{"formula": "Sr₄Rh₃C₅", "sg": "C2/m, No. 12", "xc": "DFT (r2SCAN)", "width of the energy window where the principal components of Re ε differ in sign [eV]": 0.35, "CIELAB chroma C*ab": 1, "CIE 1976 lightness (L*)": 67.3, "red–green coordinate a*": -1, "yellowness (b*)": 1, "lowest plasma energy ħω_p over all polarisations [eV]": 0.36}
{"formula": "Mn2Fe3Ge", "sg": "I41/amd", "xc": "DFT (r2SCAN)", "width of the energy window where the principal components of Re ε differ in sign [eV]": 0.00, "CIELAB chroma C*ab": 7, "CIE 1976 lightness (L*)": 78.7, "red–green coordinate a*": -1, "yellowness (b*)": 7, "lowest plasma energy ħω_p over all polarisations [eV]": 4.26}
{"formula": "ZrTi₂N", "sg": "Cmmm, No. 65", "xc": "DFT (r2SCAN)", "width of the energy window where the principal components of Re ε differ in sign [eV]": 0.00, "CIELAB chroma C*ab": 7, "CIE 1976 lightness (L*)": 80, "red–green coordinate a*": -1, "yellowness (b*)": 7, "lowest plasma energy ħω_p over all polarisations [eV]": 2.71}
{"formula": "FeCoB", "sg": "Fmmm, No. 69", "xc": "DFT (r2SCAN)", "width of the energy window where the principal components of Re ε differ in sign [eV]": 0.00, "CIELAB chroma C*ab": 2, "CIE 1976 lightness (L*)": 78, "red–green coordinate a*": 2, "yellowness (b*)": 0.0, "lowest plasma energy ħω_p over all polarisations [eV]": 4.54}
{"formula": "Mn₂Fe₃Si", "sg": "I4₁/amd, No. 141", "xc": "DFT (r2SCAN)", "width of the energy window where the principal components of Re ε differ in sign [eV]": 0.00, "CIELAB chroma C*ab": 3, "CIE 1976 lightness (L*)": 82.5, "red–green coordinate a*": 1, "yellowness (b*)": 3, "lowest plasma energy ħω_p over all polarisations [eV]": 1.70}
{"formula": "Er5Ni3Al3Ge4", "sg": "Pmmn", "xc": "DFT (r2SCAN)", "width of the energy window where the principal components of Re ε differ in sign [eV]": 0.00, "CIELAB chroma C*ab": 3, "CIE 1976 lightness (L*)": 76, "red–green coordinate a*": 3, "yellowness (b*)": 2, "lowest plasma energy ħω_p over all polarisations [eV]": 1.20}
{"formula": "Tm₆Ni₂Sn", "sg": "Immm, No. 71", "xc": "DFT (r2SCAN)", "width of the energy window where the principal components of Re ε differ in sign [eV]": 0.00, "CIELAB chroma C*ab": 4, "CIE 1976 lightness (L*)": 77, "red–green coordinate a*": 1, "yellowness (b*)": 4, "lowest plasma energy ħω_p over all polarisations [eV]": 1.55}
{"formula": "Ho₂Hg", "sg": "Pnma, No. 62", "xc": "DFT (r2SCAN)", "width of the energy window where the principal components of Re ε differ in sign [eV]": 0.00, "CIELAB chroma C*ab": 10, "CIE 1976 lightness (L*)": 79, "red–green coordinate a*": -1, "yellowness (b*)": 10, "lowest plasma energy ħω_p over all polarisations [eV]": 1.52}